Simulation summary

Y2CuSe (Cmcm)
functional: r²SCAN
lattice parameter along the a axis: 3.966 Å
b lattice parameter: 22.72 Å
cell parameter along the c axis: 4.087 Å
mass per unit volume: 5.777 g/cm^3
average nearest-neighbor distance: 2.821 Å
closest atom–atom distance: 2.654 Å

Cs3LaI6 (P42/m), Br substituting for I (5-fold site), 1 in 24
functional: HSE
lattice parameter along the a axis: 10.77 Å
cell parameter along the c axis: 8.922 Å
d_avg (doped site to nearest atom): 2.915 Å
lattice volume change on a per-atom basis: -0.289 %

L10 MnPd (P4/mmm), Pb_Mn, 1 in 16
functional: r²SCAN
lattice parameter along the a axis: 2.895 Å
cell parameter along the c axis: 3.614 Å
⟨d⟩ from the doped site to its 12 NNs: 2.849 Å
lattice volume change on a per-atom basis: 1.792 %

LiNbO3-type MgTiO3 (R3c), Br substituting for O, 1 in 24
functional: HSE
lattice parameter along the a axis: 5.122 Å
cell parameter along the c axis: 14.03 Å
⟨d⟩ from the doped site to its 4 NNs: 2.428 Å
lattice volume change on a per-atom basis: 5.633 %

hawleyite (CdS), As_Cd, 1 in 16
functional: r²SCAN
lattice parameter along the a axis: 5.906 Å
⟨d⟩ from the doped site to its 4 NNs: 2.534 Å
lattice volume change on a per-atom basis: 0.963 %

Au3Zn (Pm-3m)
functional: r²SCAN
lattice parameter along the a axis: 4.056 Å
mass per unit volume: 16.33 g/cm^3
average nearest-neighbor distance: 2.868 Å
average distance between Zn and its 12 nearest neighbours: 2.868 Å

Nb4CoP (P4/mcc), As_P, 1 in 4
functional: r²SCAN
lattice parameter along the a axis: 6.142 Å
cell parameter along the c axis: 5.015 Å
⟨d⟩ from the doped site to its 10 NNs: 2.665 Å
lattice volume change on a per-atom basis: 1.191 %

Ga5AlN4P2 (P3), Ge_N (next to 1 Al and 3 Ga), 1 in 12
functional: r²SCAN
lattice parameter along the a axis: 5.969 Å
cell parameter along the c axis: 5.617 Å
⟨d⟩ from the doped site to its 4 NNs: 2.376 Å
lattice volume change on a per-atom basis: 4.165 %